According to optB88-vdW on rev-vdW-DF2 geometries, an ordered monolayer of the carboxylic acid C9H18O2 (R-COOH → RCOO* + H*, R = octyl, H* on a surface anion) on pristine (001) facet of monoclinic-phase WO3 (1.84 molecules/nm², 1 per cell) (remark: this kind of calculation missed its lab check; such changes were mostly too negative; protons moved, so the layer isn't quite the equation's product) has a coating-induced vacuum level shift without band bending of -1.29 eV. At the transition-state theory on HSE06-D3(BJ)//r2SCAN+rVV10 (no better than guessing on published processes) level, the initial uptake of HfI4 with no inhibitor on amorphous Si3N4 with 4.3 NH2 and 4.3 NH per 100 Å² versus amorphous SiO2 with 4.1 OH per 100 Å² (precursor gas at 10 Pa) (remark: r2SCAN+rVV10 missed its lab check on sticking probabilities; first steps on ideal surfaces, not a film's selectivity; one patch of a glass that a learned potential made; the reference surface relaxed to a lower form; the slab has a lower form; this approach missed its lab check on selectivity; uptake on Si3N4 may be too high) shows a log10(R_Si3N4/R_SiO2) for uptake at 150 °C of 0.0, a log10(R_Si3N4/R_SiO2) for uptake at 250 °C of 0.0 and a log10(R_Si3N4/R_SiO2) for uptake at 350 °C of 0.0. According to ωB97M-V/SMD//B3LYP-D4, H3PO4-assisted hydrolysis of the Si–O bond in Si(OH)3-OSn(OH)3 (tin silicate cluster model) in aqueous solution (associative pathway, 3 additional explicit waters, etchant concentration 1 mol/L) (remark: this method missed its lab check; the metal has fewer neighbors than in many solids, so may react far more easily than its film; the metal may hold too few waters; forms with a further bridge, which can be much lower, were left out) has a largest free energy barrier at 25 °C measured from the reactants or any preceding minimum of 59.2 kJ mol⁻¹ and a decadic logarithm of the Eyring–Polanyi rate per bond in s⁻¹ at 25 °C with etchant at 1 mol dm⁻³ of 2.4. According to r2SCAN-D4//ωB97X-D3(BJ), the gas-phase reaction Ga(CH3)3 + N2H4 → Ga(NH2NH)(CH3)2 + CH4 (remark: the same calculation in ωB97M-V missed its lab check on activation energies) has an activation enthalpy at 298 K relative to the separated reactants on the singlet surface of 41.0 kJ mol⁻¹.